Calculated properties

1. monoclinic zirconium oxide, nearest-neighbor Ge_{Zr}–V_{O} pair, charge -1, spin 1/2, on the O site with 3 Zr at a mean 2.09 Å, about C1 symmetry, nucleus: Zr with 6 O at 2.04 to 2.28 Å, 2.89 Å from the atom with the most spin: DD-PBE0 on HSE06 geometries (remark: the isotropic part is numerically unsure by about 3 MHz; the isotropic part lacks core polarization) isotropic ⁹¹Zr hyperfine coupling a -17.6 MHz
2. ordered Hf0.5Zr0.5O2 (#7), nearest-neighbor Si_{Hf}–W_{Hf} pair, polar orthorhombic phase, Hf and Zr in alternate (001) planes, charge 0, spin 1, about C1 symmetry, nucleus: Zr with 7 O at 2.11 to 2.30 Å, 3.36 Å from the atom with the most spin: r2SCAN on HSE06 geometries (remark: hardly checked against measurements for such a metal; the isotropic part is numerically unsure by about 3 MHz; the isotropic part lacks core polarization; in a test radical the isotropic part was over 25% off the all-electron value) isotropic ⁹¹Zr hyperfine coupling a -4.30 MHz